DFT results

film of fcc Cu(111) on monoclinic In6S7(001) by r2SCAN+rVV10 with HSE06 band edges (remark: this method failed a lab check: a barrier's change between two metals on one substrate) => electron barrier 0.0314 eV, hole barrier 0.674 eV
monolayer MoS2 contacted by W(110) by r2SCAN+rVV10 with HSE06 band edges (remark: the sheet didn't stay whole; this method failed a lab check: a barrier's change between two contacts, against spectra) => electron barrier 0.843 eV, hole barrier 1.24 eV
Fm-3m Pt(110) on C2/c BiVO4(11-1) by r2SCAN+rVV10 with HSE06 band edges (remark: this method failed a lab check: a barrier's change between two metals on one substrate) => electron barrier 1.17 eV, hole barrier 1.97 eV
film of cubic RuAl(100) on hexagonal Si3N4(10-10) by r2SCAN+rVV10 with HSE06 band edges (remark: this method failed a lab check: a barrier's change between two metals on one substrate) => electron barrier 3.20 eV, hole barrier 2.59 eV
film of hexagonal Hf(10-10) on antifluorite Na2Te(110), lattice match 3 by r2SCAN+rVV10 with HSE06 band edges (remark: this method failed a lab check: a barrier's change between two metals on one substrate) => electron barrier 0.684 eV, hole barrier 2.04 eV
film of β-MoTe2(001) on orthorhombic AlGaN2(010) [wurtzite (10-10)] by r2SCAN+rVV10 with HSE06 band edges (remark: this method failed a lab check: a barrier's change between two metals on one substrate) => electron barrier 2.41 eV, hole barrier 1.98 eV
monolayer WSSe (S side down) on Al(110) by r2SCAN+rVV10 with HSE06 band edges (remark: this method failed a lab check: a barrier's change between two contacts, against spectra) => electron barrier 0.277 eV, hole barrier 1.65 eV
film of cubic LaCd(110) on orthorhombic LaAsTe(001) by r2SCAN+rVV10 with HSE06 band edges (remark: this method failed a lab check: a barrier's change between two metals on one substrate) => electron barrier -0.101 eV, hole barrier 0.556 eV